First-principles data

We ran r2SCAN meta-GGA on Y6Se2S (space group P2_1/c) and found that its net magnetic moment is 0.0 μB per atom.
We ran derived from AMSET without the carriers' screening of phonons (r2SCAN's bands fitted to HSE06's, with spin-orbit coupling), and from the phonons' Boltzmann equation (r2SCAN+rVV10) on cadmium indium selenide (CdIn2Se4) (space group I-42m) and found that its peak figure of merit with electrons at 600 K for the lattice scaled from 300 K is 0.109.